Calculated properties

According to DFT-HSE06, GeSiTe3 (C2) has a calculated E_g^dir of 1.65 eV and a ρ of 4.40 g/cc.